isolated Zn atom on defective free-standing ML GaSe (one V_Se, upper face) (most stable binding configuration) was studied in r²SCAN+rVV10 (remark: a lower state that displaces an atom of the sheet isn't counted), where its z (mid-plane of the sheet = 0) equals 1.64 angstrom, its QTAIM charge of Zn equals 0.03 e, its Hirshfeld magnetic moment of Zn equals 0.42 Bohr magnetons and its total spin moment of the cell equals 2 Bohr magnetons.
the reaction SiCH3* → CH3* + Si* on Co/Si-terminated CoSi(100) precovered with 6.8 N per nm² (surface cell area 1.17 nm²) was studied in r²SCAN+rVV10//rev-vdW-DF2 (remark: the same calculation in rev-vdW-DF2 missed its lab check on clean surfaces' barriers; the surface itself rearranges; the layer rearranges into a lower form than its reference; the layer has a lower arrangement that the search missed; counts from the reactant's rearranged layer; may include a further rebuilding of the surface; the slab's lower magnetic state isn't used), where its activation energy from the adsorbed reactant equals 1.25 eV.
The reaction Hf-O + HBr → Hf-Br + H-O of one molecule with one Hf-O bond in amorphous-phase Hf2Si2O5N2 (for the bond with the lowest-lying transition state identified) was studied in PBE0-D3(BJ) on r²SCAN+rVV10 geometries (remark: barely checked against measurements; a learned potential made the glass; probably about 0.2 eV too low, to judge by coupled cluster on molecules; the search is unsure in glasses with a metal; the molecule may have easier ways to react; the attacked bond doesn't fully break), where its ΔE‡ relative to the molecule's lowest minimum beside the bond equals 0.14 eV.
C2H5-precovered Ir(111) (4.8 C2H5 per nm²) with adsorbed IrF6 (surface cell area 1.03 nm²) was studied in optB88-vdW//rev-vdW-DF2 (remark: the same calculation in rev-vdW-DF2 missed its lab check on clean surfaces), where its Ead (negative = bound) equals -2.50 eV and its change in adsorption energy relative to the clean surface (positive = weaker binding) equals 0.03 eV.
interstitial oxygen near the interface between amorphous Al2O3 and the underlying amorphous InGaZnO4 (distance to interface 2 = 5.0 Å, in a-Al2O3, CN(O) = 1 at q = +2, CN(Al) = 3 at q = -2, EF - E_VBM(a-InGaZnO4) = 0, μ referenced to O2 molecules) was studied in r2SCAN meta-GGA (remark: one site in one model; not checked against measurements), where its E_f (q = 0) equals 0.60 eV.
the reaction Ru(Cp)* + H* → Ru* + CpH* on Al/Ru-terminated RuAl(110) was studied in rev-vdW-DF2 (remark: this method puts whole depositions too far uphill), where its energy change of the surface reaction, each species adsorbed on its own equals 1.20 eV.
the e⁻ + Pt(OH)(Me-amd) → Me-amd⁻ + Pt(OH) DEA reaction of the free molecule (Me-amd: N,N'-dimethylacetamidinato) was studied in r²SCAN-D4//ωB97X-D3(BJ) (remark: not checked against measurements), where its thermodynamic threshold (T = 0 K) equals 2.26 eV.
Within r2SCAN meta-GGA, a Ga atom (bonded to 4 O; 3.76 Å from the defect) at interstitial H (charge -1; as a hydroxyl; nearest metals Zn at 2.4 Å, Zn at 2.5 Å, Zn at 2.5 Å, Ga at 2.5 Å and Zn at 2.9 Å) in amorphous In-Ga-Zn oxide (In:Ga:Zn = 1:1:2) (remark: not checked against measurements; a learned potential made the glass; it may ionize in a larger cell; metals trap two of the electrons, and in HSE06 such forms are almost never as stable as charge +1; without the cell's charged background, about 0.2 eV higher per unit of positive charge; with the core hole its sign may differ) is found to have an initial-state chemical shift of the Ga 1s binding energy from its mean in the defect-free film of 0.35 eV and a Ga 1s binding energy shift without final-state effects, relative to the same atom in the absence of the defect of 0.06 eV.
Within r2SCAN meta-GGA, an O atom (bonded to 3 In and 1 Zn; 2.62 Å from the defect) at interstitial H (charge -1; as a hydroxyl; nearest metals Zn at 2.3 Å, Zn at 2.4 Å, Zn at 2.7 Å, In at 2.7 Å and In at 3.0 Å) in a-In-Zn-O (cation ratio In:Zn = 2:1) (remark: such values missed their lab check; a learned potential made the glass; it may ionize in a larger cell; metals trap two of the electrons, and in HSE06 such forms are almost never as stable as charge +1) is found to have a ¹⁷O quadrupole coupling constant (C_Q) of 2.42 MHz and an EFG tensor asymmetry of 0.16.
Within r²SCAN with a full core hole, the O atom (of those within 4 Å) whose 1s level changes most at an O vacancy (charge 0) in a-In-Zn-O (cation ratio In:Zn = 1:2) (remark: such values missed their lab check; a learned potential made the glass; some sites may ionize in a larger cell; some sites aren't minima in HSE06; some sites include a lasting rearrangement of the glass) is found to have an O K-edge onset shift relative to the same atom without the defect, averaged over the 8 sites bonded to 2 In and 2 Zn of -0.31 eV, an O K-edge onset shift relative to the same atom without the defect, averaged over the 3 sites bonded to 1 In and 2 Zn of -0.13 eV, an O K-edge onset shift relative to the same atom without the defect, averaged over the 9 sites bonded to 1 In and 3 Zn of -0.27 eV, a change in centroid energy of an atom's O K-edge absorption on introducing the defect, average of 26 sites of 0.01 eV, a defect-induced shift of the O K-edge XAS centroid for the same atom (lowest of 26 sites) of -0.23 eV and a maximum signed shift among 26 sites of the O K-edge NEXAFS centroid from that of the same atom in the defect-free cell of 0.37 eV.
Within ωB97M-V/SMD//B3LYP-D4, the aqueous cleavage of the Si-N bond of SiCl(OH)2-NHSiH3 (a cluster model of nitride with leftover Cl) by F⁻ with NH4⁺ (3 further explicit waters, etchant at 1 mol/L, its parts already together, associative path) (remark: this method missed its lab check; ωB97M-V's Si-N barriers are far below those from measured etch rates) is found to have a ΔG‡ at 25 °C (maximum rise in G from the reactants or any prior minimum) of 66.1 kJ mol⁻¹ and a lg(k/s⁻¹) per bond from Eyring theory at 25 °C and c(preassociated etchant) = 1 mol/L of 1.2.
The reaction N-Zr(NEtMe)3* + N2H4 → N-Zr(NEtMe)2(NHNH2)* + HNEtMe (co-reactant's ligand exchange; following N-H* + Zr(NEtMe)4 → N-Zr(NEtMe)3* + HNEtMe; the grafted Zr is bonded to one NH and one NH2 of the surface) on NH2/NH-terminated β-Si3N4(0001) (6.0 and 6.0 nm⁻², respectively) (1.50 nm² supercell) was studied in r²SCAN+rVV10 (remark: charges from the smooth valence density), where its q_Bader(reacting Zr) at the TS equals 2.46 e and its q_Bader(reacting H) at the TS equals 0.47 e.
A neutral Be atom on In's site in adsorbate-free InSb(110) (1.80 nm² surface cell) was studied in HSE06-D3(BJ)//r²SCAN+rVV10 (remark: r2SCAN+rVV10 missed its lab check; its electronic state is in doubt), where its surface segregation energy from the 6th atomic layer, negative if favorable equals 0.29 eV, its segregation energy from the 6th to the 2nd atomic layer, negative if favorable equals 0.09 eV, its E_seg (layer 6 → layer 3), negative if favorable equals -0.02 eV and its energy of the atom in the fourth layer relative to the sixth layer equals -0.02 eV.
TiO2 (anatase, 16 f.u.) with Ti partially replaced by 1 La and 1 P (energetically most favorable arrangement found, stress-free cell (P1), referred to ideal anatase axes with a ≤ b, mechanically clamped single-domain response at 0 K) was studied in DFT-LDA (remark: the same calculation in r2SCAN+rVV10 missed its lab check; the cell is polar, so this may be a frozen ferroelectric's response), where its b-axis large-signal dielectric constant κ for a ±1 MV/cm field swing equals 46.0, its P_ind along b (E = 1 MV/cm, stiffer sense) equals 3.92 μC/cm2, its energy stored per unit volume in a 1 MV/cm field along the stiffer of the ±b directions equals 1.95 J/cm³, its P(1 MV/cm) − P(0) along the softer sense of b equals 4.05 μC/cm2 and its stored energy density at 1 MV/cm along the b axis for the softer field polarity equals 2.02 J/cm³.
Within rev-vdW-DF2, the reaction Mo(CH2CHCH2)Cp(CO)2* → MoCp(CO)2* + CH2CHCH2* on Mo(321) precovered with 1.8 (Cp) per nm² (1.67 nm² cell) (remark: this method missed its lab check on clean surfaces' barriers; an adsorbate's ring lies on the surface, and has nearly left its metal; it may split as it lands; the barrier may be far too high, as the path may not begin at the reactant's lowest pose; DFT didn't follow the whole path) is found to have an activation energy from the adsorbed reactant of 0.85 eV.
Within r²SCAN+rVV10, a shorted capacitor of wurtzite AlN (0001) between W(110) electrodes (8 cation planes thick, bcc W strained to fit the film, abrupt single-domain model, polarized from bottom to top, with one N vacancy in the layer of cation plane 4 from the bottom, one per 42 Å², neutral cell, planes counted from the interface that the polarization points away from) (remark: not checked against measurements) is found to have a shift of the local bands in cation layer 7 caused by the defect, measured from the Fermi energy of -0.49 eV and a shift of the local bands in cation layer 8 caused by the defect, measured from the Fermi energy of -0.14 eV.
Within HISS, a Ge3≡Ge• dangling bond near the GeO2/Ge(110) interface (d_int = 0.7 Å (in Ge, from interface #2)) (remark: one site in one model; the same calculation in HSE06 failed its lab check on Si and SiC) is found to have an effective correlation energy U_eff at charge state 0 of 0.55 eV.
Within HSE06 (relaxed in HSE06), interstitial O in loosely packed, low-density amorphous InGaZnO4 (5.53 g/cm³) (at a site where it rests at charge 0 as a peroxide ion, with O bonded to Zn at 2.00 Å, In at 2.16 Å, and O bonded to Zn at 2.06 Å, Zn at 2.11 Å, In at 2.28 Å, Fermi level at the conduction band minimum, against ½O2) (remark: a learned potential made the glass; not checked against measurements, and a related check on crystals missed; one site in one model) is found to have an E_f (q = 0) of 0.77 eV and an E_f (q = -1) of 0.25 eV.
Within r2SCAN meta-GGA, V_O + N near the interface of o-Hf0.5Zr0.5O2(100) on amorphous Al2O3 (0.7 Å from interface 1 on the amorphous Al2O3 side) (remark: one site in one model; a lower structure may be missing; not checked against measurements) is found to have a ΔEr of passivation by N2 gas (ΔEr < 0 exothermic), EF = midgap of orthorhombic Hf0.5Zr0.5O2 of 1.50 eV and a passivation reaction energy (negative if exothermic) from NH3, releasing 3/2 H2 (Fermi level at mid-gap of orthorhombic Hf0.5Zr0.5O2) of 2.49 eV.
polar orthorhombic (Pca21) HfO2 with Ti on 12.5% of the cation sites ((111) film, +2% biaxial strain, Hf28Ti4O64 SQS cell, homogeneous polarization switching with polar and spacer layers interchanged) was studied in HSE06 on r²SCAN+rVV10 geometries (remark: not checked against measurements; may be too low, as this method's own top may lie elsewhere), where its activation barrier for ferroelectric switching equals 0.8 meV per formula unit.
A vacancy of Se in zinc-blende ZnSe (F-43m) (net spin 1 μB at charge +1 and 0 μB at charge 0) was studied in r2SCAN meta-GGA (remark: one charge is never the lowest (negative U); this method missed its lab check), where its donor level (+/0) above Ev equals 0.59 eV and its donor level (+/0) below Ec equals 1.28 eV.
Within r²SCAN+rVV10, a free-standing (011) film of 8 cation layers cut from polar orthorhombic (Pca21) HfO2 (polar axis c, with 2 × (F⁻ added on the positive face and O replaced by F on the negative face) per 37 Å² cell) (remark: not checked against measurements; includes the effect of the field from its faces' net charge; the bare film is only metastable; it may have no barrier to the lower form; only metastable) is found to have an energy change relative to the clean slab per surface charge pair added, with HF uptake and H2O release (negative if favourable) of -2.778 eV.
Within DFT-LDA, monoclinic P21/c Hf0.5Zr0.5O2 with 3.12% Sr substitution on the cation sublattice and, on the O sublattice, 1.56% charge-compensating plus 3.12% uncompensated vacancies (zero stress, one Zr16Hf15SrO61 special quasirandom structure (SQS)) (remark: not checked against measurements) is found to have a mean static dielectric constant at fixed strain of 19.6, a mean optical dielectric constant of 6.06, a lowest principal clamped static permittivity ε^S of 16.0, an intermediate principal static κ at fixed strain of 20.0 and a largest principal static εr at constant strain of 22.9.
Within BEEF-vdW on rescaled rev-vdW-DF2 geometries, substitutional H at the Si site 1.9 Å below the Co/Si-terminated CoSi2(110) surface (remark: the same calculation in rev-vdW-DF2 missed its lab check on pure metals) is found to have a defect formation energy of substitutional H at Si site, referenced to gaseous ½ H2 and elemental solid Si of 1.74 eV and a ΔE_seg (this site minus the equivalent site at 3.8 Å depth) of -0.26 eV.